DFT results

crystal, space group, method, enthalpy of mixing ΔH_mix from the Cmc21 end members Li2SnO3 and Li2SnS3 [meV/atom]
Li4Sn2S5O, Cm, PBEsol, 35.38